intermetallic Mg$_{2}$Sc$_{3}$Pd$_{4}$, (0001) surface slab, roughly 9 angstroms thick, using the ordered phase's crystallographic axes, outermost scandium atoms replaced by hafnium by HSEsol -> calculated VBM–CBM gap 0.00 eV
Ca$_{3}$NTe (Pm$\bar{3}$m), neutral Te vacancy, 40-atom simulation cell by r2SCAN meta-GGA -> mean outward displacement of first-shell atoms from the defect site -0.062 Å, maximum atomic displacement in the host lattice 0.062 Å
magnesium lead bromide MgPbBr$_{4}$ (P2/m), ultrathin sheet, 1 monolayer by HSE06+BSE -> E$_{b}$ (lowest direct exciton) 1.577 eV, energy of the lowest optically active exciton 3.021 eV
calcium scandium palladium arsenide Ca$_{2}$ScPd$_{3}$As$_{4}$ (P$\bar{4}$m2) by r2SCAN meta-GGA -> density of states within about 0.4 eV of the Fermi energy 0.367 states/eV per atom
tin tungsten molybdenum sulfide Sn$_{2}$WMo$_{2}$S$_{10}$ (P1) by DFT-LDA -> calculated largest energy gap near the Fermi level 0.312 eV, calculated E$_{gap}$ (HOMO-LUMO) 0.312 eV
chalcopyrite silver indium diselenide (I$\bar{4}$2d), Re atom occupying an Ag lattice site, 1/10 substitution by B1WC (remark: doubtful: the k-mesh, or the interpolation on it, may be too coarse) -> net spin magnetic moment per cell 0.000 Bohr magnetons, largest single-site spin moment (m$_{max}$) 0.000 Bohr magnetons
intermetallic Ba$_{6}$Mg$_{2}$In(001) (Fmmm), 9.1 Å thin film by vdW-DF (remark: doubtful: it includes the strain energy of another functional's geometry) -> specific surface energy 0.50 J/m2
sodium lithium scandium chloride Na$_{2}$LiScCl$_{6}$ (R3), neutral Li-on-Sc antisite, 40-atom simulation cell by DD-RSH-CAM -> calculated E$_{gap}$ (HOMO-LUMO) 4.655 eV
ZnNbF6 (P312), neutral H interstitial, 24-atom cell, from the pure elements by r2SCAN meta-GGA -> energy of formation 0.37 eV
BaSrCdPBi(110) (Cmc2$_{1}$), 13.3 Å thin film by HSE06 hybrid DFT -> valence band maximum below the vacuum level 2.94 eV
intermetallic Nb$_{2}$VAu$_{2}$ (I4/mmm), neutral Nb-on-vanadium antisite, 25-atom simulation cell by r2SCAN meta-GGA -> density of states within about 0.4 eV of the Fermi energy 0.674 states/eV per atom
TiTa$_{2}$Si$_{4}$Ge$_{2}$ (P1) by PET-MAD-S 1.6 (machine-learned potential) -> E$_{f}$ -0.40 eV per atom
BaHSI (P6$_{3}$mc), neutral H vacancy, 32-atom simulation cell by r2SCAN meta-GGA (remark: doubtful: differences from other cells or methods may come from unequal k-meshes, smearings or other settings) -> largest single-site spin moment (m$_{max}$) 0.791 Bohr magnetons
intermetallic Ca$_{5}$AuZn$_{4}$ (P4/mmm), neutral Zn vacancy (site 1 of 2), 40-atom simulation cell by DFT-LDA -> density of states within about 0.4 eV of the Fermi energy 0.692 states/eV per atom
W3MoO12 (Pmm2) by r2SCAN meta-GGA -> unit-cell edge length a 5.311 Å, unit-cell parameter b 10.62 Å, c 3.979 Å
intermetallic CoPtCu (P4mm) by SevenNet-0 (machine-learned potential) -> shear modulus (VRH average) 53.71 GPa, E$_{VRH}$ 146.4 GPa, second-order elastic constant C$_{11}$ 288.3 GPa, second-order elastic constant C$_{12}$ 106.2 GPa, second-order elastic constant C$_{13}$ 154.9 GPa, second-order elastic constant C$_{33}$ 201.4 GPa